We ran MACE-MPA-0+D3(BJ) (machine-learned potential) on ZrPbO4 (space group I41md) and found that its lowest Γ-point phonon frequency excluding acoustic modes (imaginary reported as negative) is 55.28 1/cm. When Ta6VFe (space group #139) is calculated with PET-OMat-S (machine-learned potential), the lowest Γ-point phonon frequency excluding acoustic modes (imaginary reported as negative) is 92.97 1/cm. When LaMnSbO6 (space group P312) is calculated with SevenNet-l3i5 (machine-learned potential), the lowest Γ-point phonon frequency excluding acoustic modes (imaginary reported as negative) is 98.05 1/cm. We ran rVV10 on NbNi2Te2Se (space group #11) and found that its lowest Γ-point phonon frequency excluding acoustic modes (imaginary reported as negative) is 49.65 1/cm. When Co2Pt4CuAl (space group #8) is calculated with PET-OMat-S (machine-learned potential), the lowest Γ-point phonon frequency excluding acoustic modes (imaginary reported as negative) is 48.57 1/cm. We ran MACE-MPA-0 (machine-learned potential) on PdTl2Cl6 (space group #225) and found that its lowest Γ-point phonon frequency excluding acoustic modes (imaginary reported as negative) is 19.74 1/cm. When Ru3Pt2Ag (space group #8) is calculated with PET-OMat-S (machine-learned potential), the lowest Γ-point phonon frequency excluding acoustic modes (imaginary reported as negative) is 64.95 1/cm. When Sc5Ir4Pd (space group #123) is calculated with PBEsol, the lowest Γ-point phonon frequency excluding acoustic modes (imaginary reported as negative) is 48.79 1/cm. When FeCo6Pd (space group P3m1) is calculated with PET-OMat-S (machine-learned potential), the lowest Γ-point phonon frequency excluding acoustic modes (imaginary reported as negative) is 42.17 1/cm. We ran rVV10 on Cu2SnCl6 (space group #146) and found that its lowest Γ-point phonon frequency excluding acoustic modes (imaginary reported as negative) is 62.47 1/cm. When Mn2FeB2 (space group #127) is calculated with PBEsol, the lowest Γ-point phonon frequency excluding acoustic modes (imaginary reported as negative) is 207.7 1/cm. We ran PBEsol on WMoIrAg (space group Pmma) and found that its lowest Γ-point phonon frequency excluding acoustic modes (imaginary reported as negative) is 78.29 1/cm.